Simulation summary

Mo3Fe8Ru in P3m1 by r²SCAN => D(E_F) 0.98 per eV per atom
La3Zn2Al4 in C2/m by r²SCAN => D(E_F) 0.58 per eV per atom
CaRhSn in P-62m by r²SCAN => D(E_F) 0.47 per eV per atom
V2MnRu5 in I4/mmm by r²SCAN => D(E_F) 1.16 per eV per atom
TiTaRhIr in I-4m2 by r²SCAN => D(E_F) 0.80 per eV per atom
Rh2CuSn4 in R-3m by r²SCAN => D(E_F) 0.38 per eV per atom
Ba2LaSe3 in P-3m1 by r2SCAN+rVV10 => D(E_F) 0.31 per eV per atom
CaRh3GaSn in P-6m2 by r²SCAN => D(E_F) 0.53 per eV per atom
Hf4MnRu5 in P4/mmm by r²SCAN => D(E_F) 0.38 per eV per atom
SrGaN in P4/nmm by r²SCAN => D(E_F) 0.17 per eV per atom
Ta3W6Mo in P2_1/m by r²SCAN => D(E_F) 0.39 per eV per atom
Y2NbCo2 in Immm by r²SCAN => D(E_F) 0.75 per eV per atom
Rh3Bi2As2 in P21/c by r²SCAN => D(E_F) 0.61 per eV per atom
Y3Ni4Sn4 in Immm by r²SCAN => D(E_F) 0.66 per eV per atom
CaAlTeO6 in P-31c by r²SCAN => D(E_F) 0.54 per eV per atom
Y3Ni3Ge in C2/m by r²SCAN => D(E_F) 0.68 per eV per atom